Computed values

According to HSE06 hybrid DFT, stannite Cu2CdSiTe4 (I-42m) (-2.4% biaxial strain in the (110) plane) has a strain normal to the (110) plane of 1.944 %. According to r2SCAN meta-GGA, Mo3GeSi5 (I4mm) (+1% biaxial strain in the (110) plane) has a strain normal to the (110) plane of -0.331 %. According to GGA-PBEsol, Cu1 Ni4 Pt4 (I4/mmm) ((110)-plane biaxial strain: +1.5%) has a strain normal to the (110) plane of -1.986 %. According to r2SCAN meta-GGA, Fe6 Ir1 Pt1 Ti8 (I4/mmm) ((110)-plane biaxial strain: -2%) has a strain normal to the (110) plane of 1.952 %. At the r2SCAN meta-GGA level, N4 Nb1 Ti1 V2 (P4/mmm) ((110)-plane biaxial strain: -1%) shows a strain normal to the (110) plane of 0.536 %. According to HSE06 hybrid DFT, ordered InP₀.₄As₀.₆ (I4̄m2) ((110)-plane biaxial strain: -0.8%) has a strain normal to the (110) plane of 0.715 %. According to r2SCAN meta-GGA, FeCuC5N6O (I4mm) (+1.6% biaxial strain in the (110) plane) has a strain normal to the (110) plane of -0.456 %. At the HSE06 hybrid DFT level, Al1 Au1 Cu1 In1 Te4 (I4̄) ((110)-plane biaxial strain: -1.6%) shows a strain normal to the (110) plane of 1.299 %. According to GGA-PBEsol, MgZn2O3 (I-4m2) (-1% biaxial strain in the (110) plane) has a strain normal to the (110) plane of 1.468 %. According to r2SCAN meta-GGA, Cu1 Hf1 Ti1 (P4/nmm) ((110)-plane biaxial strain: -0.75%) has a strain normal to the (110) plane of 0.765 %. At the r2SCAN meta-GGA level, Pb5S2SeTe2 (I4mm) (+2.4% biaxial strain in the (110) plane) shows a strain normal to the (110) plane of -0.611 %. According to HSE06 hybrid DFT, tetragonal SrTiO₃ (I4/mcm) ((110)-plane biaxial strain: +1.5%) has a strain normal to the (110) plane of -0.903 %.